Computed values

Calculations on the (110) surface of ZrTa2NbN4 (P4mm) (4.4 Å film) with r²SCAN+D3(BJ)-ATM+SOC yield a work function of 2.89 eV. Calculations on the (110) face of Co₂AgAl₃ (P4/mmm, No. 123) (10.0 Å film) with hybrid DFT (HSE06) yield a work function of 4.79 eV. With DFT (r2SCAN), we obtain for the (100) face of Nb₄CrN₅ (I4/m, No. 87) (6.9 Å film) a work function of 3.07 eV. With vdW-DF3-opt1, we obtain for the (100) face of Nb₂CoSi₂ (C2/m, No. 12) (8.4 Å film) a work function of 4.23 eV. Calculations on a thin (110)-oriented layer of YMnAu₄ (about 8 Å thick, with Ag for the outermost Au) with hybrid DFT (HSE06) yield a work function of 3.93 eV. With SOGGA, we obtain for the (110) surface of BaSr2Zn (P4/mmm) (8.4 Å film) a work function of 2.51 eV. Calculations on As replacing Te in a sheet of MoSeTe (1 in 12) with DFT (r2SCAN) (remark: doubtful) yield a work function of 5.21 eV. With HISS, we obtain for the (101̄0) face of Zn₂Al₇ (P3̄1m, No. 162) (8.5 Å film) a work function of 3.81 eV.